Calculated properties

crystal	symmetry	case	method	ΔE_sub [eV]
Sc8GeAs5	I-4	P substituting for As (site 1 of 2), 1 in 10	r2SCAN+rVV10	-0.2